[PBEsol] BeZnTe2 in P-4m2, #115, biaxially strained by +1.5% in the (001) plane: energy difference ΔE with respect to the unstrained lattice = 2.772 meV/atom, ⟨σ_∥⟩ (tension positive) = 1.179 GPa
[HSE06+D3] C9H8ClNO3 in P-1, at 6 GPa: calculated minimum direct band gap = 3.990 eV
[MS-B86bl] Ca5Au4Mg in P4/mmm, #123: electronic density of states near the Fermi level (within about 0.2 eV) = 0.652 states/eV per atom
[HSE06] CuCrTe2 in R-3m, #166: maximum spin magnetic moment on a single atom = 3.388 μ_B
[PET-OMat-S (machine-learned potential)] Zr8Zn2GaPd in P422, #89: stiffness matrix element C44 = 31.53 GPa, polycrystalline Poisson's ratio ν (Hill average) = 0.384, polycrystalline longitudinal sound velocity = 4.281 km s⁻¹, isotropic aggregate V_S = 1.858 km s⁻¹, Debye temperature from elastic constants = 229.4 K
[PBEsol+DMFT] Ca2MnO3 in Immm, #71: largest long-lived d-shell local moment in the paramagnetic state = 4.863 μ_B, max. d-shell μ_inst = 4.876 μ_B
[PBEsol] IrAgZnGa in F-43m, #216: electronic density of states near the Fermi level (within about 0.2 eV) = 0.381 states/eV per atom, avg. Fermi velocity v_F = 8.125 10⁵ m/s, polycrystalline shear modulus in the Voigt-Reuss-Hill approximation = 32.94 GPa, aggregate Young's modulus Y (VRH) = 92.90 GPa, stiffness matrix element C11 = 181.3 GPa, stiffness matrix element C12 = 167.9 GPa
[HSE06] Hf2PdSi2 in C2/m, #12: electronic density of states near the Fermi level (within about 0.2 eV) = 0.285 states/eV per atom
[HSE06] Ba6SnO8 in Fm-3m, #225: calculated energy band gap = 2.9 eV
[r2SCAN] gaspéite (NiCO3), uniaxial [1-100] strain of +1% (remark: not the ground state; doubtful): CBM effective mass = 2.98 m0
[HSE06] Hf2RhCu3Al2 in P3m1, #156 (remark: doubtful: it includes the strain energy of another functional's geometry): formation energy per atom = -0.5 eV/atom
[EAM (force field)] Ti2W7 in P-3m1, #164, uniaxial [1-100] strain of +3.6%: energy difference ΔE with respect to the unstrained lattice = 19.77 meV/atom, uniaxial normal stress (compression negative) = 10.52 GPa